Simulation summary

Crystal  Space group  System  Theory  Remark  Result
Al2MnCr(110) surface  P4mm  film 4.1 angstroms in thickness  HSE  doubtful  work function 4.09 eV
In2Pd9Sb  P4/mmm  neutral In-on-Pd antisite defect (site 4 of 4), relative to the pure elements, supercell of 24 atoms  PET-MAD-S 1.6 (machine-learned potential)  -  formation energy 0.01 eV
NiMg5O6  C2/m  neutral O vacancy (site 2 of 2), supercell size: 36 atoms  r²SCAN  -  net spin moment of the cell 6 μB; largest spin moment on one atom 1.643 μB
PdMg5(101) surface  P4/mmm  film 12.4 angstroms in thickness  r²SCAN  -  density of states within about 0.2 eV of the Fermi level 0.364 states/eV per atom
Zn3HgCd2Se6  Cm  S at the Se position (next to 1 Cd, 2 Hg and 1 Zn), 1/18 substitution  GW (G0W0@r2SCAN)  -  computed widest gap near the Fermi level 1.337 eV; computed gap between filled and empty levels 1.337 eV
chalcopyrite CdSnAs2  I-42d  In substituting for Sn, 1 in 8  BLYP  doubtful: it includes the strain energy of another functional's geometry  substitution energy 0.20 eV
Ag8Ca3  Im-3m  -  r²SCAN  -  lattice constant a 9.923 Å
Ba4MnTaO8  Cmmm  neutral H interstitial, 28-atom cell  HSE  -  computed widest gap near the Fermi level 2.002 eV; computed gap between filled and empty levels 2.002 eV; net spin moment of the cell 9 μB; largest spin moment on one atom 4.493 μB
Cu8Ag(0001) surface  R-3  film 12.5 angstroms in thickness  r²SCAN  doubtful  density of states within about 0.2 eV of the Fermi level 0.334 states/eV per atom
ordered Hf0.5Ti0.5VN2(11-20) surface  R3m  film 4.5 angstroms in thickness  r2SCAN+SOC  -  density of states within about 0.2 eV of the Fermi level 0.577 states/eV per atom
TiCsTe2  C2/c  -  r2SCAN+D3(BJ)  -  largest spin moment on one atom 0.963 μB
AgGaTe2  I-42d  Rh substituting for Ag, 1 in 8  HSE  doubtful  net spin moment of the cell 2 μB; largest spin moment on one atom 1.174 μB
YAsO  Cm  S at the O position, 1/10 substitution  HSE  doubtful: it includes the strain energy of another functional's geometry  substitution energy 4.36 eV
CrCs2F6(110) surface  Fm-3m  film 6.3 angstroms in thickness  HSE  -  ionization energy 8.33 eV
SnZnSeTe  P63mc  sheet, 1 layer  HSE  -  computed smallest direct gap 2.495 eV
RuCrMo2N4(11-20) surface  P3m1  film 5.6 angstroms in thickness  r2SCAN+rVV10  -  surface energy 2.51 J/m2